Simulation summary

Q: What does r²SCAN+rVV10 give for the etch step (*Si)GeH2F → *SiF + GeH2(g) (GeH2 leaving) on slab of Si(111) whose top-layer atoms are each capped with one H (supercell cross-section 1.15 nm²) (remark: the saddle covers only part of the step)?
A: The difference in outward supercell dipole between the transition state and the starting surface (TS minus surface) is 0.13 e Å, the q_Hirshfeld(reacting Si, TS) is 0.11 e, the q_Hirshfeld(reacting Ge, TS) is 0.24 e and the q_Hirshfeld(reacting F, TS) is -0.14 e.

Task: estimate the LAK + Boltzmann transport with a constant mean free path result for NaCu4Sb2 (R-3m) (r²SCAN geometry) (remark: not checked against measurements).
Answer: orbital contribution to the transverse MR ratio (3-axis avg., B·λ = 100 T·nm) 1.5 %, orbital contribution to the transverse MR ratio (3-axis avg., B·λ = 1000 T·nm) 48 %, longitudinal orbital magnetoresistance Δρ/ρ at Bℓ = 100 T nm, averaged over three axes 1.3 % and longitudinal orbital magnetoresistance Δρ/ρ at Bℓ = 1000 T nm, averaged over three axes 22 %